Q: What does r2SCAN+D3(BJ) give for PtSeTe (P-3m1) (remark: without LO-TO splitting)?
A: The ω_max(Γ) is 209 cm-1.

Q: What does CHGNet 0.3.0 (machine-learned potential) give for D022 VNi3 (I4/mmm) (+0.8% uniaxial strain along [001])?
A: The strain energy is 0.136 meV/atom and the applied uniaxial stress (σ > 0 for tension) is 0.471 GPa.

Task: estimate the HSE06 result for ordered Zn0.5Cd0.5S (P4/mmm) (remark: doubtful).
Answer: theoretical band-gap energy 0.35 eV

Q: What does PET-OMat-S+D3(BJ) (machine-learned potential) give for ScInAl2N4 (R-3m) (at 5 GPa)?
A: The volume per atom is 9.8 Å³/atom.